Calculated properties

According to r²SCAN, La3CoRh in P21/m has a calculated band gap Eg of 0.00 eV.